Compound, Space group, Functional, Shear modulus G [GPa], Young's modulus E [GPa]
cubic AlMn₃C, Pm3̄m, r2SCAN meta-GGA, 78, 192
monoclinic Al₂GaInO₆, C2/c, r2SCAN meta-GGA, 66, 168